Simulation summary

Compound	Space group	System	Functional	Result
MnFe₂ intermetallic	P-3m1, no. 164	-0.75% equibiaxial strain in (0001)	DFT (PBE)	a-axis lattice constant 3.982 Å; lattice constant c 2.440 Å; mass per unit volume 8.260 g cm⁻³; nearest-neighbor distance averaged over all atoms 2.437 Å; shortest Mn nearest-neighbour distance 2.440 Å; maximum distance from Mn to its first-shell neighbors 2.440 Å
CaF2-type NiSi₂	-	-	WC	density of states at the Fermi level 0.294 states/eV per atom; Fermi velocity averaged over the Fermi surface 6.690 10⁵ m/s